* orthorhombic PdNiZn$_2$ (110) (Pmmm), film 4.3 angstroms in thickness: DFT-r2SCAN E$_{vac}$ − E$_F$ 4.54 eV
* monoclinic CaCH$_2$O$_3$Cl (C2/m), neutral Cl-on-Ca antisite defect (Cl$_{Ca}$), 32 atoms/cell: PBE+D3 calculated ε(lowest unoccupied) − ε(highest occupied) 0.000 eV
* Pb4CdSTe4 (R3m), (11-20) surface, 6.6 Å film: SCAN ionization potential 4.73 eV
* Ge4Si3C (P3m1), (11-20) surface, 9.5 Å film: DFT-PBE specific surface energy 0.68 J m⁻²
* Y$_2$Al$_3$As$_2$, film with its surfaces parallel to the (001) planes, approximately 14 Å thick, indexed in the ordered unit cell, with P on the outermost As sites: DFT-PBEsol N(E) within ~0.2 eV of E$_F$ 0.337 states/eV per atom
* InGa2Al2As5 (Imm2), (010) surface, 4.0 Å film: DFT (LDA) electron affinity χ 4.06 eV
* dhcp Al (0001), film 11.8 angstroms in thickness: EAM (force field) specific surface energy 0.61 J m⁻²; vs measured: Al (fcc, Fm-3m): mean surface energy 1.169 J/m² (polycrystal, ultrasonic measurement)
* rhombohedral Ba$_2$N (10$\bar{1}$1) (R$\bar{3}$m), film 10.1 angstroms in thickness: AM05 N(E) within ~0.2 eV of E$_F$ 0.310 states/eV per atom
* Ga4Se3S (P3m1), C substituting for Ga (site 2 of 4), 1 in 16: PBE+D3(BJ) length of lattice vector a 3.718 angstrom, lattice constant c 15.66 angstrom, average of the 4 shortest interatomic distances from the doping site 2.111 angstrom, relative change in volume per atom -2.277 %
* TiPtSi$_2$, film with its surfaces parallel to the (010) planes, approximately 11 Å thick, indexed in the unit cell of the ordered structure: DFT-PBEsol calculated electronic band gap 0.00 eV
* L10 FePt (101) (P4/mmm), film 13.1 angstroms in thickness: DFT-PBE (remark: doubtful: it includes the strain energy of another functional's geometry) specific surface energy 1.93 J m⁻²
* InSb, film with its surfaces parallel to the (110) planes, ca. 9 Å thick, outermost antimony exchanged for nitrogen: DFT-PBE nearest-neighbor distance averaged over all atoms 2.408 angstrom, geometric thickness (center to center of the outermost atoms) 5.450 angstrom, d$_{NN}$ between a substituted site and the rest of the film 2.128 angstrom